First-principles data

tetragonal Cd3BeTe4 in I-42m, (001) slab
functional: r2SCAN
E_surf: 0.4 J/m2

rhombohedral Ga2SbP in R3m
functional: r2SCAN
net magnetic moment μ: 0.0 μB per atom